{"compound": "AlSb (aluminium antimonide)", "space_group": "P6_3/mmc", "method": "OFR2", "density of states within about 0.4 eV of the Fermi level [states/eV per atom]": 0.375}
{"compound": "Sc5Rh2Au", "space_group": "Fmmm", "system": "neutral antisite scandium on the rhodium sublattice (ScRh), supercell size: 32 atoms", "method": "PBEsol", "density of states within about 0.4 eV of the Fermi level [states/eV per atom]": 1.078}